Computed values

At the r2SCAN meta-GGA level, interstitial nitrogen in monoclinic HfO2 (P21/c) (total magnetization (μB): 0 for q = +3, 1 for q = +2) (remark: a lower electronic state was found; such values missed their lab check) shows a full width at half maximum of the emission band at 0 K for electron capture at charge +3 of 0.57 eV.